With DFT (PBEsol), we obtain for Mg2AgCl5 [Cmcm] (remark: doubtful) a hole conductivity effective mass (directional harmonic mean) of 8.869 m0.

With DFT (r2SCAN), we obtain for Ag2CdSiS2Se2 [C2] (-1.6% [010] uniaxial strain) a hole conductivity effective mass (directional harmonic mean) of 1.000 m0, an energy difference ΔE with respect to the unstrained lattice of 0.571 meV/atom and a uniaxial stress (+ tensile, − compressive) of -0.446 GPa.

Calculations on KHCO3 [P-1] with DFT (PBEsol) (remark: doubtful) yield a hole conductivity effective mass (directional harmonic mean) of 3.086 m0.

With r2SCAN+D4, we obtain for C6H4ClNO [P21] (at 1.5 GPa) (remark: doubtful) a hole conductivity effective mass (directional harmonic mean) of 4.957 m0.

Calculations on K2CdSnI6 [R3] with DFT (PBEsol) yield a hole conductivity effective mass (directional harmonic mean) of 0.640 m0, a G_VRH of 5.28 GPa, a Young's modulus (Voigt–Reuss–Hill average) of 14.53 GPa, a single-crystal elastic constant C11 of 29.58 GPa and a single-crystal elastic constant C12 of 19.11 GPa.

With DFT (r2SCAN), we obtain for Sc4P2Se3 [C2/m] a hole conductivity effective mass (directional harmonic mean) of 0.452 m0.

With hybrid DFT (HSE06), we obtain for ilmenite-type MgGeO3 [R-3] (-0.5% [1-100] uniaxial strain) (remark: doubtful) a hole conductivity effective mass (directional harmonic mean) of 1.546 m0.

With LAK, we obtain for BiNbO4 [Cmc21] (-2% [010] uniaxial strain) a hole conductivity effective mass (directional harmonic mean) of 1.526 m0.

With DFT (r2SCAN), we obtain for KNa2P [R3m] (remark: doubtful) a hole conductivity effective mass (directional harmonic mean) of 0.794 m0.

Calculations on AgGa4AlSe8 [P-42m] with DFT (PBEsol) yield a hole conductivity effective mass (directional harmonic mean) of 0.785 m0, a G_VRH of 19.94 GPa, a Young's modulus (Voigt–Reuss–Hill average) of 51.12 GPa, a single-crystal elastic constant C11 of 63.59 GPa and a single-crystal elastic constant C12 of 40.59 GPa.

Calculations on MgSiO3 post-perovskite [Cmcm] with hybrid DFT (HSE06) (remark: doubtful) yield a hole conductivity effective mass (directional harmonic mean) of 1.083 m0.

Calculations on Lu4ZrSn3O14 [R-3m] (on the lattice of Lu4Sn3GeO14) with DFT (r2SCAN) yield a hole conductivity effective mass (directional harmonic mean) of 1.110 m0.

With DFT-LDA, we obtain for Pb3SnMgTe5 [R3m] a hole conductivity effective mass (directional harmonic mean) of 0.127 m0.

Calculations on PbMg2As2O8 [R-3] with TASK (remark: doubtful) yield a hole conductivity effective mass (directional harmonic mean) of 4.365 m0.

With DFT (PBEsol), we obtain for sinoite (Si2N2O) (sheared by +3.6% between the [100] and [010] axes) a hole conductivity effective mass (directional harmonic mean) of 2.347 m0, an energy difference ΔE with respect to the unstrained lattice of 3.532 meV/atom and a σ_shear of 2.615 GPa.

Calculations on Sc2Se2Te [Immm] ((001)-plane biaxial strain: +0.5%) with DFT (PBEsol) yield a hole conductivity effective mass (directional harmonic mean) of 0.217 m0, an energy difference ΔE with respect to the unstrained lattice of 0.491 meV/atom and a mean in-plane stress (negative in compression) of 0.605 GPa.

Calculations on Y2SeO6 [I-42m] (-3% equibiaxial strain in (110), other strain components zero) with DFT (PBEsol) (remark: doubtful) yield a hole conductivity effective mass (directional harmonic mean) of 1.753 m0.

Calculations on Na3TaO4 [I-42m] with DFT (r2SCAN) (remark: doubtful) yield a hole conductivity effective mass (directional harmonic mean) of 6.670 m0.

Calculations on ScSiSe3 [R-3] with r2SCAN+D3(BJ) yield a hole conductivity effective mass (directional harmonic mean) of 2.163 m0.

Calculations on AgAuGeO2 [C2/c] (at the lattice parameters of AgAuSnO2) with mBJ (remark: doubtful) yield a hole conductivity effective mass (directional harmonic mean) of 0.659 m0.

Calculations on C5FeO5 [C2/c] (at 6 GPa) with rVV10 (remark: doubtful) yield a hole conductivity effective mass (directional harmonic mean) of 3.178 m0.

With MS2, we obtain for BaMgYTaO6 [F-43m] a hole conductivity effective mass (directional harmonic mean) of 1.166 m0.

Calculations on CdZnTe2 [P-4m2] (+3% uniaxial strain along [110], other dimensions held) with DFT (PBEsol) yield a hole conductivity effective mass (directional harmonic mean) of 0.144 m0, a median optical transition energy of 3.950 eV, an energy difference ΔE with respect to the unstrained lattice of 4.646 meV/atom and a uniaxial stress (+ tensile, − compressive) of 1.747 GPa.

With DFT (r2SCAN), we obtain for Mn3CdO4 [R-3m] a hole conductivity effective mass (directional harmonic mean) of 1.018 m0, a G_VRH of 57.78 GPa, a Young's modulus (Voigt–Reuss–Hill average) of 154.8 GPa, a single-crystal elastic constant C11 of 249.1 GPa, a single-crystal elastic constant C12 of 125.5 GPa and a single-crystal elastic constant C13 of 115.7 GPa.